## δ′-niobium mononitride(11-20) surface [P63/mmc], d_slab = 6.0 Å
r2SCAN results
surface energy per unit area: 2.8 J m-2

## In2CuPS2(100) surface [I-4m2], d_slab = 8.0 Å
PET-OMat-S (machine-learned potential) results
surface energy per unit area: 0.5 J m-2

## phenacite-type germanium(IV) nitride(0001) surface, d_slab = 7.7 Å
PBE+D3(BJ) results
remark: doubtful: it includes the strain energy of another functional's geometry
surface energy per unit area: 2.2 J m-2

## Zn3S2Se(100) surface [Imm2], d_slab = 5.8 Å
PBEsol results
surface energy per unit area: 0.5 J m-2